Simulation summary

We ran r2SCAN ΔSCF on r2SCAN+rVV10 geometries on an O atom (bonded to C, and to Hf of the surface) of intact adsorbed acetic acid on a-HfO2 (6.7 F/nm²) (coverage 0.84 per nm²) (remark: its lab check passed, but had no case like this; one small patch, and a learned potential made the glass; the surface is metastable, as it has a lower form; at best metastable, as a reacted form is lower; a bond of the surface opens) and found that its core-level O 1s binding energy (from the vacuum level of the adsorbate-free surface, calibrated to one measured line) is 538.78 eV, its core-level O 1s binding-energy shift (relative to the substrate's own line) is 3.15 eV, its initial-state part of the O 1s shift (relative to the substrate's own line) is 1.67 eV and its final-state (screening) part of the O 1s shift (relative to the substrate's own line) is 1.48 eV. When the etch step (*Ge)GeF3 → *GeF + GeF2(g) (GeF2 leaving; once the site has reacted with 2 HF) on H/Ge(111) at a coverage of one H on every top-layer Ge atom (1.25 nm² cell) is calculated with HSE06-D3(BJ)//r2SCAN+rVV10 with a ωB97M-V cluster correction (remark: r2SCAN+rVV10 missed its lab check on barriers), the activation barrier is 1.13 eV and the overall barrier (largest rise from any state to a later one, desorption included) is 1.13 eV. We ran r2SCAN on an In atom (bonded to 5 O; to 6 O without the defect; 3.31 Å from the defect) at an O vacancy (charge +2; the missing O was bonded to 4 Zn; nearest metals Zn at 2.0 Å, Zn at 2.4 Å, Zn at 2.8 Å, Zn at 2.8 Å and Zn at 3.1 Å) in amorphous In-Zn oxide (In:Zn = 1:2) (remark: such values missed their lab check, which had only other elements; a learned potential made the glass; includes a lasting rearrangement of the glass; the sign means little, as η is near 1) and found that its quadrupole coupling C_Q of ¹¹⁵In is 235 MHz and its field-gradient asymmetry η is 0.99. We ran LAK with a full core hole on r2SCAN geometries on an O atom (neighbours In at 2.08 Å (which has 5 O), Ga at 2.11 Å (5 O), In at 2.14 Å (5 O), Zn at 2.14 Å (4 O); 2.79 Å from the defect) at an O vacancy (charge +2; the missing O was bonded to 1 In, 1 Ga and 1 Zn; nearest metals Zn at 2.3 Å, In at 2.4 Å, Ga at 2.6 Å, In at 3.0 Å and In at 3.2 Å) in In-Ga-Zn oxide (amorphous, 2:3:1 metal atomic ratio) (1 eV broadening, energy scale calibrated to ZnO's measured peak) (remark: such values missed their lab check; a learned potential made the glass; includes a lasting rearrangement of the glass) and found that its onset of the O K-edge absorption (where the cross-section reaches 0.25 Mb) is 531.13 eV, its centroid of the O K-edge absorption (over 528 to 548 eV) is 538.28 eV, its peak energy of the O K-edge absorption (1st of 3 peaks) is 532.8 eV, its peak energy of the O K-edge absorption (2nd of 3 peaks) is 534.2 eV and its peak energy of the O K-edge absorption (3rd of 3 peaks) is 539.4 eV. When a short-circuited RuAl(110)/HfO2(001)/RuAl(110) capacitor with a ferroelectric Pca2_1 film (8 cation planes thick, CsCl-type RuAl strained to fit the film, abrupt single-domain model, polarization counted from cubic fluorite, polarized from bottom to top, with one O moved from the film's outermost layer into the electrode at the top interface, one per 79 Å², neutral cell, planes counted from the interface that the polarization points away from) is calculated with r2SCAN+rVV10 (remark: not checked against measurements), the density of states at the Fermi level in cation plane 7 is 0.0049 per eV per cation and the density of states at the Fermi level in cation plane 8 is 0.11 per eV per cation. We ran r2SCAN on interstitial H near the interface of Si3N4 on Si(111) (0.6 Å into the amorphous Si3N4 from interface 1, bonded to 1 N at charge +1, bonded to 1 Si at charge -1) (remark: one site in one model; its rebonding leaves an atom further out short of a bond; its depth differs with its charge; the same calculation in HSE06 missed its lab check) and found that its effective correlation energy U (charge 0) is -3.00 eV. We ran rev-vdW-DF2//r2SCAN+rVV10 on the reaction B(CH3)3(g) → B(CH3)2* + CH3* (dissociative adsorption) at two bonded surface atoms (bare C and bare C) on otherwise H-covered diamond(110) (1.07 nm² cell) (remark: r2SCAN+rVV10 missed its lab check on barriers; a higher saddle may lie on the way) and found that its activation barrier (from the adsorbed state) is 1.21 eV, its transition-state energy (relative to the separated reactants) is 0.79 eV, its reverse barrier is 1.44 eV and its overall barrier (largest rise from any state to a later one) is 1.21 eV. When rhenium on the titanium site (ReTi) in tetragonal strontium titanate [No. 140] (charge +2, spin 1/2, about C1 symmetry, nucleus: Ti with 6 O at 1.89 to 2.01 Å, 3.95 Å from the atom with the most spin) is calculated with PBEsol on HSE06 geometries (remark: hardly checked against measurements for such a metal; some of the distortion may be the host's own), the isotropic ⁴⁷Ti hyperfine coupling a is 2.02 MHz and the axial ⁴⁷Ti hyperfine coupling b (A∥ = a + 2b) is 0.64 MHz. When N on O's site with added F near the interface of amorphous HfO2 on amorphous In2O3 (0.6 Å into the amorphous In2O3 from interface 1) is calculated with r2SCAN (remark: one site in one model; one charge is only metastable; the glass itself may hold the carrier; the defect moves or rebonds away from this site; an unsure charge correction; its depth differs with its charge; the same calculation in HSE06 missed its lab check), the transition level above valence band of amorphous In2O3 (+4/+3) is 1.63 eV and the transition level above valence band of amorphous In2O3 (+4/-2) is 1.56 eV. When a short-circuited RuAl(110)/Hf0.5Zr0.5O2(001)/RuAl(110) capacitor with a ferroelectric Pca2_1 film (10 cation planes thick, ordered alloy, CsCl-type RuAl strained to fit the film, abrupt single-domain model, polarization counted from cubic fluorite, planes counted from the interface that the polarization points away from) is calculated with r2SCAN+rVV10 (remark: not checked against measurements), the density of states at the Fermi level in cation plane 1 is 0.062 per eV per cation, the density of states at the Fermi level in cation plane 2 is 0.0030 per eV per cation, the density of states at the Fermi level in cation plane 3 is 0.00022 per eV per cation, the density of states at the Fermi level in cation plane 4 is 1.6e-05 per eV per cation, the density of states at the Fermi level in cation plane 5 is 1.1e-06 per eV per cation and the density of states at the Fermi level in cation plane 6 is 2e-06 per eV per cation. We ran r2SCAN+rVV10 on Ru(EtCp)2 adsorbed on bare θ-TaN(0001), ending in Ta (coverage 1.12 per nm², intact) (remark: this method missed its lab check; the program warned about an electronic state; partly dissociated, with a bond stretched by over 18%; the surface is metastable, as it has a lower form) and found that its adsorption energy (negative if bound) is -6.07 eV. When S bound to the Mo vacancy in MoSi2 (molybdenum disilicide) [No. 139] is calculated with r2SCAN+rVV10 on rescaled r2SCAN geometries (remark: not checked against measurements), the log10 of the vacancies per host atom needed to trap half of the S (100 °C) is -66.1, the log10 of the vacancies per host atom needed to trap half of the S (400 °C) is -36.9 and the log10 of the vacancies per host atom needed to trap half of the S (800 °C) is -23.3. When an unsupported 6-cation-layer (001) slab cleaved from ferroelectric o-Hf0.5Zr0.5O2 (Pca21) (polar axis c, Hf and Zr in alternate planes, 1×2 cell, with 2 × (OH⁻ added on the positive face and H⁺ added on the negative face), doped with 1 Ce for Hf per 53 Å² cell, dopants in the outermost cation layer at the polarization's negative face) is calculated with r2SCAN+rVV10 (remark: not checked against measurements), the mean effective coordination number of Ce is 5.6, the mean bond length of Ce is 2.267 Å, the mean Bader charge of Ce is 2.37 e and the mean change in the bond vectors far from the dopants is 0.01 Å. When the reaction 1/2 [RhCl(CO)2]2(g) + 1/6 SiH4(g) → Rh(s) + 1/6 SiCl2(g) + 2 CO(g) + 2/3 HCl(g) is calculated with RPBE//rev-vdW-DF2 (remark: this method missed its lab check, putting depositions too far uphill), the electronic reaction energy is 1.69 eV, the reaction free energy with each gas at 1 bar (200 °C) is 0.11 eV, the reaction free energy with each gas at 1 bar (300 °C) is -0.19 eV and the reaction free energy with each gas at 1 bar (400 °C) is -0.48 eV. When the F-43m phase of ZnTe with Br-for-Te substitution at 6.25% of the Te positions (doping level 1.1×10²¹ cm⁻³) (periodic array of neutral dopants, at the undoped r2SCAN+rVV10 lattice, no spin-orbit coupling) is calculated with LAK on r2SCAN geometries (remark: the same calculation in HSE06 missed its lab check), the theoretical change in the band gap (undoped host with as many electrons in jellium) is -0.010 eV. We ran DD-PBE0 on HSE06 geometries on the carbon–titanium complex (CO–TiZr) in baddeleyite (zirconia) (charge -1, spin 1/2, on the O site with 4 Zr at a mean 2.21 Å, about C1 symmetry, nucleus: Ti with 6 O at 1.91 to 2.42 Å and 1 C at 1.99 Å, part of the defect, 1.99 Å from the atom with the most spin) (remark: this charge is never the stable one) and found that its net spin on the atom (in its Voronoi cell) is -0.027 electrons.